At the r2SCAN meta-GGA level, the (111) surface plane of YbB6 (Pm-3m, No. 221) (terminated by 3 B, with Yb beneath) shows an isotropic part of the surface stress tensor (positive for tension) of 0.6 N/m.

At the r2SCAN meta-GGA level, the (0001) surface plane of rhombohedral CaC6 (terminated by half a layer of Ca, with 6 C beneath) shows an isotropic part of the surface stress tensor (positive for tension) of 1.9 N/m.

According to r2SCAN meta-GGA, the (20-1) surface plane of InNiBa (C2/m, No. 12) (Ba-terminated, with In beneath) has an isotropic part of the surface stress tensor (positive for tension) of 1.1 N/m.

According to r2SCAN meta-GGA, the (112) surface of La2Pd3AuSn4 (P-4m2) (ending in PdSn over La2PdAuSn2) has an isotropic part of the surface stress tensor (positive for tension) of 1.1 N/m.

According to r²SCAN+rVV10, the (001) surface plane of CuAu-I ordered In0.5Ga0.5As (terminated by half a layer of Ga, with As beneath) has an isotropic part of the surface stress tensor (positive for tension) of 0.0 N/m.

According to r2SCAN meta-GGA, the (021) surface plane of PtPd2MgO6 (Cmmm, No. 65) (terminated by 2 O, with O beneath) has an isotropic part of the surface stress tensor (positive for tension) of 1.9 N/m.

At the r2SCAN meta-GGA level, the (100) surface plane of Cr2Lu2C3 (C2/m, No. 12) (terminated by half a layer of C, with Lu beneath) shows an isotropic part of the surface stress tensor (positive for tension) of 1.0 N/m.

At the r2SCAN meta-GGA level, the (100) surface of cubic SrTiO3 (Pm-3m) (ending in half a plane of TiO2 over SrO) shows an isotropic part of the surface stress tensor (positive for tension) of 1.8 N/m.

According to r2SCAN meta-GGA, the (10-11) surface of Ca2MnPt3 (R-3m) (ending in half a plane of Pt over Ca) has an isotropic part of the surface stress tensor (positive for tension) of 1.6 N/m.

At the r2SCAN meta-GGA level, the (103) surface plane of Sn2AuLi2 (I4_1/amd, No. 141) (Li-terminated, with Li and AuSn2 beneath) shows an isotropic part of the surface stress tensor (positive for tension) of 0.1 N/m.

According to r²SCAN+rVV10, the (110) surface of AgSbO(SeO3)2 (Cmcm) (ending in O over half a plane of Ag, Se and 3 O) has an isotropic part of the surface stress tensor (positive for tension) of -0.1 N/m.

At the r2SCAN meta-GGA level, the (010) surface of ThMoB4 (Cmmm) (ending in Th over 2 B) shows an isotropic part of the surface stress tensor (positive for tension) of 4.5 N/m.

According to r²SCAN+rVV10, the (0001) surface plane of NdCsTe2 (R-3m, No. 166) (terminated by half a layer of Cs, with Te beneath) has an isotropic part of the surface stress tensor (positive for tension) of 0.0 N/m.

At the r2SCAN meta-GGA level, the (11-1) surface plane of CsSb2F7 (C2/c, No. 15) (F-terminated, with F beneath) shows an isotropic part of the surface stress tensor (positive for tension) of 0.2 N/m.

According to r2SCAN meta-GGA, the (110) surface plane of damiaoite (In2Pt) (terminated by half a layer of In2Pt, with In2Pt beneath) has an isotropic part of the surface stress tensor (positive for tension) of 1.0 N/m.

At the r2SCAN meta-GGA level, the (101) surface of ErCoSi (Pnma) (ending in Er over ErSi) shows an isotropic part of the surface stress tensor (positive for tension) of 1.8 N/m.

According to r²SCAN+rVV10, the (10-10) surface of La2Al2I (P63/mmc) (ending in Al2I over 4 La) has an isotropic part of the surface stress tensor (positive for tension) of 0.9 N/m.

According to r2SCAN meta-GGA, the (001) surface plane of RbSO2F (P2_1/m, No. 11) (F-terminated, with S beneath) has an isotropic part of the surface stress tensor (positive for tension) of 0.1 N/m.

At the r²SCAN+U level, the (11-20) surface plane of paraelectric hexagonal MnYO3 (MnYO3-terminated, with MnYO3 beneath) shows an isotropic part of the surface stress tensor (positive for tension) of -0.3 N/m.

At the r2SCAN meta-GGA level, the (100) surface plane of Cr2FeTe4 (C2/m, No. 12) (terminated by half a layer of Cr, with 2 Te beneath) shows an isotropic part of the surface stress tensor (positive for tension) of 0.5 N/m.

At the r2SCAN meta-GGA level, the (001) surface of SrIr2B2 (Fddd) (ending in Ir over SrB2) shows an isotropic part of the surface stress tensor (positive for tension) of 0.7 N/m.

According to r2SCAN meta-GGA, the (100) surface plane of ZrBaO3 (I4/mcm, No. 140) (O-terminated, with BaZrO beneath) has an isotropic part of the surface stress tensor (positive for tension) of 0.1 N/m.

According to r²SCAN+rVV10, the (001) surface plane of TlF (Pbcm, No. 57) (TlF-terminated, with TlF beneath) has an isotropic part of the surface stress tensor (positive for tension) of 0.3 N/m.

At the r²SCAN+rVV10 level, the (100) surface of Sb (Pm-3m) (ending in Sb over Sb) shows an isotropic part of the surface stress tensor (positive for tension) of -0.3 N/m.